Calculations on the gas-phase ion-pair formation e⁻ + YH(vinyl)2 → YH(vinyl)⁺ + C2H3⁻ + e⁻ with B2GP-PLYP-D3(BJ)//ωB97X-D3(BJ) (remark: not checked against measurements) yield a thermochemical threshold at 0 K of 8.66 eV.
Calculations on the gas-phase DEA reaction MoF2Cl + e⁻ → MoF2⁻ + Cl with CCSD(T)//ωB97X-D3(BJ) (remark: not checked against measurements; a ground state's spin is unsure) yield a thermochemical threshold at 0 K of 2.69 eV.
Calculations on the gas-phase dissociative electron attachment e⁻ + MoF5(SMe) → MoF5 + SMe⁻ with B2GP-PLYP-D3(BJ)//ωB97X-D3(BJ) (remark: not checked against measurements) yield a thermochemical threshold at 0 K of -0.11 eV.
With ωB97M-V//ωB97X-D3(BJ), we obtain for the gas-phase DEA reaction MoCl2Br + e⁻ → MoClBr⁻ + Cl (remark: not checked against measurements) a thermochemical threshold at 0 K of 1.43 eV.
With ωB97M-V//ωB97X-D3(BJ), we obtain for the gas-phase dissociative ionization e⁻ + AsH2(OMe) → AsH2⁺ + OCH3 + 2 e⁻ (remark: not checked against measurements) a thermochemical threshold at 0 K of 12.08 eV.
With B2GP-PLYP-D3(BJ)//ωB97X-D3(BJ), we obtain for the gas-phase dissociative ionization e⁻ + Sb(NMe2) → Sb⁺ + NMe2 + 2 e⁻ (remark: not checked against measurements; a ground state's spin is unsure; an atom's spin-orbit lowering may be too small) a thermochemical threshold at 0 K of 10.51 eV.
Calculations on the gas-phase dissociative ionization e⁻ + AlMe2(SiCl3) → AlMe2⁺ + SiCl3 + 2 e⁻ with ωB97M-V//ωB97X-D3(BJ) (remark: not checked against measurements) yield a thermochemical threshold at 0 K of 9.27 eV.
With ωB97M-V//ωB97X-D3(BJ), we obtain for the gas-phase dissociative electron attachment e⁻ + Ta(O)H(OiPr)2 → TaH(OiPr)2 + O⁻ (remark: not checked against measurements; a ground state's spin is unsure) a thermochemical threshold at 0 K of 6.89 eV.
Calculations on the gas-phase dissociative electron attachment e⁻ + GeH3(OSiMe3) → GeH2(OSiMe3) + H⁻ with PBE0-D3(BJ)//ωB97X-D3(BJ) (remark: not checked against measurements) yield a thermochemical threshold at 0 K of 2.80 eV.
Calculations on electron-impact ion-pair formation from gas-phase NiCl(OH) yielding NiCl⁺ and OH⁻ with PBE0-D3(BJ)//ωB97X-D3(BJ) (remark: not checked against measurements) yield a thermochemical threshold at 0 K of 11.21 eV.
With r²SCAN-D4//ωB97X-D3(BJ), we obtain for dissociative electron capture by gaseous MoO2I2 to give MoOI2 + O⁻ (remark: not checked against measurements) a thermochemical threshold at 0 K of 4.85 eV.
With B2GP-PLYP-D3(BJ)//ωB97X-D3(BJ), we obtain for the gas-phase dissociative electron attachment e⁻ + ZrCl2(OiPr) → ZrCl(OiPr)⁻ + Cl (remark: not checked against measurements) a thermochemical threshold at 0 K of 4.38 eV.